| compound | space group | system | theory | remark | theoretical band gap narrowing [eV] | valence band edge relative to the perfect crystal's [eV] | conduction band edge relative to the perfect crystal's [eV] |
|---|---|---|---|---|---|---|---|
| silicon carbide (SiC) | P6₃mc | (0001) stacking fault (4,1), 4H polytype, Zhdanov numbers counted towards the Si face, repeated every 53 Å | HSE06 on r2SCAN geometries | may be wrong, to judge by measurements | 0.454 | 0.000 | -0.454 |